First-principles data

## AsLaO3 in R3m
PBEsol results
conduction-band effective mass: 1.05 m_0

## Be2MgSSe2 in Cc
optB86b-vdW results
conduction-band effective mass: 0.39 m_0

## BiI6In2Na in R3
PBEsol results
conduction-band effective mass: 0.82 m_0

## CaSb2ZrO6 in R3
r2SCAN results
remark: doubtful
conduction-band effective mass: 0.73 m_0

## CaI6MgV in P312
r²SCAN+D3(BJ) results
remark: doubtful
conduction-band effective mass: 2.93 m_0

## Br2FNbO in C2
optB88-vdW results
remark: doubtful
conduction-band effective mass: 4.18 m_0

## CdMgTe4Zn2 in R3m
PBEsol results
conduction-band effective mass: 0.09 m_0

## CaS3 in Aea2
SOGGA results
conduction-band effective mass: 0.63 m_0

## Mg2Cd2HgSeTe4 in Cm
LDA results
conduction-band effective mass: 0.07 m_0

## AgIn2AlF6 in Fm-3m
r2SCAN results
conduction-band effective mass: 0.53 m_0

## LiNaTe in P4_2/mmc
r2SCAN results
conduction-band effective mass: 0.31 m_0

## Ca4AsSe2Cl in I4/mmm
mTASK results
remark: doubtful
conduction-band effective mass: 0.44 m_0